Calculated properties

Formula, Symmetry, Theory, Result
orthorhombic La6Mg5Ga, No. 65, r2SCAN, unscreened free-carrier plasma energy ħω_p 2.37 eV; smallest eigenvalue of the unscreened plasma frequency tensor 1.97 eV; lowest volume plasmon energy Ep 10.61 eV; plasmonic FOM (−Re ε/Im ε) at 633 nm 0.36; solar absorptivity of the opaque material 40 %; visible light transmission (VLT) through a 10 nm film 25 %
monoclinic PdGa3Sn, No. 11, r2SCAN, unscreened free-carrier plasma energy ħω_p 5.95 eV; smallest eigenvalue of the unscreened plasma frequency tensor 4.71 eV; lowest volume plasmon energy Ep 14.11 eV; plasmonic FOM (−Re ε/Im ε) at 633 nm 0.65; solar absorptivity of the opaque material 24 %; visible light transmission (VLT) through a 10 nm film 10 %
La2PtCu3, Pmm2, r2SCAN, unscreened free-carrier plasma energy ħω_p 4.39 eV; smallest eigenvalue of the unscreened plasma frequency tensor 3.81 eV; lowest volume plasmon energy Ep 11.64 eV; plasmonic FOM (−Re ε/Im ε) at 633 nm 0.38; solar absorptivity of the opaque material 40 %; visible light transmission (VLT) through a 10 nm film 37 %
orthorhombic Mg6Pd2In, No. 71, r2SCAN, unscreened free-carrier plasma energy ħω_p 4.64 eV; smallest eigenvalue of the unscreened plasma frequency tensor 4.20 eV; lowest volume plasmon energy Ep 10.48 eV; plasmonic FOM (−Re ε/Im ε) at 633 nm 1.4; solar absorptivity of the opaque material 21 %; visible light transmission (VLT) through a 10 nm film 27 %
ZrTiCr4, F-43m, r2SCAN, unscreened free-carrier plasma energy ħω_p 1.88 eV; lowest volume plasmon energy Ep 9.48 eV; solar absorptivity of the opaque material 39 %; visible light transmission (VLT) through a 10 nm film 16 %; absorptive part ε2 of the interband dielectric function averaged from 800 to 2500 nm 50
La2IrPdC, P4/mmm, r2SCAN, unscreened free-carrier plasma energy ħω_p 4.45 eV; smallest eigenvalue of the unscreened plasma frequency tensor 3.55 eV; lowest volume plasmon energy Ep 8.39 eV; plasmonic FOM (−Re ε/Im ε) at 633 nm 0.09; solar absorptivity of the opaque material 49 %; visible light transmission (VLT) through a 10 nm film 29 %
tetragonal MgIr2Ge, No. 123, r2SCAN, unscreened free-carrier plasma energy ħω_p 4.29 eV; smallest eigenvalue of the unscreened plasma frequency tensor 4.03 eV; lowest volume plasmon energy Ep 19.90 eV; solar absorptivity of the opaque material 45 %; visible light transmission (VLT) through a 10 nm film 26 %; width of the hyperbolic frequency range 0.00 eV
YNi2AsN, Cmcm, r2SCAN, unscreened free-carrier plasma energy ħω_p 3.57 eV; smallest eigenvalue of the unscreened plasma frequency tensor 3.17 eV; lowest volume plasmon energy Ep 17.86 eV; plasmonic FOM (−Re ε/Im ε) at 633 nm 0.10; solar absorptivity of the opaque material 50 %; visible light transmission (VLT) through a 10 nm film 40 %
rhombohedral Au2Sb3, No. 166, r²SCAN+rVV10, unscreened free-carrier plasma energy ħω_p 7.23 eV; smallest eigenvalue of the unscreened plasma frequency tensor 6.49 eV; lowest volume plasmon energy Ep 15.25 eV; plasmonic FOM (−Re ε/Im ε) at 633 nm 1.6; solar absorptivity of the opaque material 15 %; visible light transmission (VLT) through a 10 nm film 14 %
tetragonal PrCu4Al8, No. 139, r2SCAN, unscreened free-carrier plasma energy ħω_p 4.46 eV; smallest eigenvalue of the unscreened plasma frequency tensor 4.38 eV; lowest volume plasmon energy Ep 15.87 eV; plasmonic FOM (−Re ε/Im ε) at 633 nm 0.08; solar absorptivity of the opaque material 34 %; visible light transmission (VLT) through a 10 nm film 13 %
orthorhombic CoZn, No. 51, r2SCAN, unscreened free-carrier plasma energy ħω_p 3.68 eV; smallest eigenvalue of the unscreened plasma frequency tensor 3.42 eV; lowest volume plasmon energy Ep 13.73 eV; plasmonic FOM (−Re ε/Im ε) at 633 nm 0.30; solar absorptivity of the opaque material 38 %; visible light transmission (VLT) through a 10 nm film 24 %
orthorhombic Ca3Zn4Si4, No. 71, r2SCAN, unscreened free-carrier plasma energy ħω_p 2.51 eV; smallest eigenvalue of the unscreened plasma frequency tensor 1.26 eV; lowest volume plasmon energy Ep 14.35 eV; solar absorptivity of the opaque material 48 %; visible light transmission (VLT) through a 10 nm film 15 %; width of the hyperbolic frequency range 0.26 eV
YRhBi2, I4/mmm, r²SCAN+rVV10, unscreened free-carrier plasma energy ħω_p 4.28 eV; smallest eigenvalue of the unscreened plasma frequency tensor 3.27 eV; lowest volume plasmon energy Ep 14.32 eV; plasmonic FOM (−Re ε/Im ε) at 633 nm 0.33; solar absorptivity of the opaque material 37 %; visible light transmission (VLT) through a 10 nm film 30 %
cubic LaPd3O4, No. 223, r2SCAN, unscreened free-carrier plasma energy ħω_p 2.43 eV; lowest volume plasmon energy Ep 22.53 eV; solar absorptivity of the opaque material 63 %; visible light transmission (VLT) through a 10 nm film 47 %; absorptive part ε2 of the interband dielectric function averaged from 800 to 2500 nm 8.6
monoclinic La2RhAg, No. 11, r2SCAN, unscreened free-carrier plasma energy ħω_p 3.41 eV; smallest eigenvalue of the unscreened plasma frequency tensor 2.92 eV; lowest volume plasmon energy Ep 11.18 eV; solar absorptivity of the opaque material 43 %; visible light transmission (VLT) through a 10 nm film 25 %; width of the hyperbolic frequency range 0.00 eV
hexagonal Ni6Zn2Ge, No. 189, r2SCAN, unscreened free-carrier plasma energy ħω_p 4.84 eV; smallest eigenvalue of the unscreened plasma frequency tensor 4.58 eV; lowest volume plasmon energy Ep 14.86 eV; plasmonic FOM (−Re ε/Im ε) at 633 nm 0.43; solar absorptivity of the opaque material 36 %; visible light transmission (VLT) through a 10 nm film 33 %
Ba2Pd3AuSb4, P-4m2, r²SCAN+rVV10, unscreened free-carrier plasma energy ħω_p 4.05 eV; smallest eigenvalue of the unscreened plasma frequency tensor 2.95 eV; lowest volume plasmon energy Ep 11.96 eV; plasmonic FOM (−Re ε/Im ε) at 633 nm 0.26; solar absorptivity of the opaque material 44 %; visible light transmission (VLT) through a 10 nm film 46 %
Cr2CoIr, I4/mmm, r2SCAN, unscreened free-carrier plasma energy ħω_p 3.88 eV; lowest volume plasmon energy Ep 11.70 eV; solar absorptivity of the opaque material 36 %; visible light transmission (VLT) through a 10 nm film 13 %; absorptive part ε2 of the interband dielectric function averaged from 800 to 2500 nm 55
Ca4RhAu2, R-3m, r2SCAN, unscreened free-carrier plasma energy ħω_p 3.20 eV; smallest eigenvalue of the unscreened plasma frequency tensor 3.09 eV; lowest volume plasmon energy Ep 7.86 eV; plasmonic FOM (−Re ε/Im ε) at 633 nm 0.51; solar absorptivity of the opaque material 35 %; visible light transmission (VLT) through a 10 nm film 35 %
Zr10Sn3Bi3, P-62m, r2SCAN, unscreened free-carrier plasma energy ħω_p 2.35 eV; smallest eigenvalue of the unscreened plasma frequency tensor 1.33 eV; lowest volume plasmon energy Ep 17.01 eV; solar absorptivity of the opaque material 48 %; visible light transmission (VLT) through a 10 nm film 25 %; width of the hyperbolic frequency range 0.00 eV
tetragonal CuAmOSe, No. 129, r2SCAN, unscreened free-carrier plasma energy ħω_p 0.87 eV; smallest eigenvalue of the unscreened plasma frequency tensor 0.69 eV; lowest volume plasmon energy Ep 15.57 eV; solar absorptivity of the opaque material 76 %; visible light transmission (VLT) through a 10 nm film 76 %; width of the hyperbolic frequency range 0.00 eV
VCr2C, Cmcm, r2SCAN, unscreened free-carrier plasma energy ħω_p 3.60 eV; solar absorptivity of the opaque material 38 %; visible light transmission (VLT) through a 10 nm film 15 %; absorptive part ε2 of the interband dielectric function averaged from 800 to 2500 nm 56
Pd4In3Al, R3, r2SCAN, unscreened free-carrier plasma energy ħω_p 5.02 eV; lowest volume plasmon energy Ep 12.15 eV; plasmonic FOM (−Re ε/Im ε) at 633 nm 0.22; solar absorptivity of the opaque material 38 %; visible light transmission (VLT) through a 10 nm film 24 %; width of the hyperbolic frequency range 0.00 eV
La3In4Ge, I4/mcm, r2SCAN, unscreened free-carrier plasma energy ħω_p 2.27 eV; lowest volume plasmon energy Ep 12.18 eV; solar absorptivity of the opaque material 43 %; visible light transmission (VLT) through a 10 nm film 27 %; width of the hyperbolic frequency range 0.00 eV; absorptive part ε2 of the interband dielectric function averaged from 800 to 2500 nm 41
rhombohedral Ba3Mg7Al2, No. 166, r2SCAN, unscreened free-carrier plasma energy ħω_p 2.88 eV; lowest volume plasmon energy Ep 9.65 eV; plasmonic FOM (−Re ε/Im ε) at 633 nm 0.43; solar absorptivity of the opaque material 33 %; visible light transmission (VLT) through a 10 nm film 27 %; width of the hyperbolic frequency range 0.00 eV
tetragonal CaLaTe2, No. 123, r²SCAN+rVV10, unscreened free-carrier plasma energy ħω_p 3.89 eV; smallest eigenvalue of the unscreened plasma frequency tensor 3.73 eV; lowest volume plasmon energy Ep 13.73 eV; solar absorptivity of the opaque material 66 %; visible light transmission (VLT) through a 10 nm film 86 %; width of the hyperbolic frequency range 0.00 eV
orthorhombic SrZnBi2, No. 62, r²SCAN+rVV10, unscreened free-carrier plasma energy ħω_p 1.65 eV; smallest eigenvalue of the unscreened plasma frequency tensor 0.68 eV; lowest volume plasmon energy Ep 11.91 eV; solar absorptivity of the opaque material 48 %; visible light transmission (VLT) through a 10 nm film 26 %; width of the hyperbolic frequency range 0.11 eV
monoclinic Ca2AgSb2, No. 12, r²SCAN+rVV10, unscreened free-carrier plasma energy ħω_p 1.72 eV; smallest eigenvalue of the unscreened plasma frequency tensor 0.83 eV; lowest volume plasmon energy Ep 12.73 eV; solar absorptivity of the opaque material 55 %; visible light transmission (VLT) through a 10 nm film 37 %; width of the hyperbolic frequency range 0.00 eV
tetragonal HfFeCo2B, No. 123, r2SCAN, unscreened free-carrier plasma energy ħω_p 2.44 eV; smallest eigenvalue of the unscreened plasma frequency tensor 2.16 eV; lowest volume plasmon energy Ep 14.86 eV; solar absorptivity of the opaque material 49 %; visible light transmission (VLT) through a 10 nm film 19 %; width of the hyperbolic frequency range 0.00 eV
cubic RhPtCuGa, No. 216, r2SCAN, unscreened free-carrier plasma energy ħω_p 5.34 eV; lowest volume plasmon energy Ep 18.67 eV; solar absorptivity of the opaque material 42 %; visible light transmission (VLT) through a 10 nm film 24 %; absorptive part ε2 of the interband dielectric function averaged from 800 to 2500 nm 23
Sc2NiPtGa4, Amm2, r2SCAN, unscreened free-carrier plasma energy ħω_p 4.07 eV; smallest eigenvalue of the unscreened plasma frequency tensor 3.24 eV; lowest volume plasmon energy Ep 14.75 eV; solar absorptivity of the opaque material 45 %; visible light transmission (VLT) through a 10 nm film 24 %; width of the hyperbolic frequency range 0.00 eV
orthorhombic Mg6GaBi, No. 38, r2SCAN, unscreened free-carrier plasma energy ħω_p 5.75 eV; smallest eigenvalue of the unscreened plasma frequency tensor 5.22 eV; lowest volume plasmon energy Ep 11.80 eV; plasmonic FOM (−Re ε/Im ε) at 633 nm 1.2; solar absorptivity of the opaque material 19 %; visible light transmission (VLT) through a 10 nm film 15 %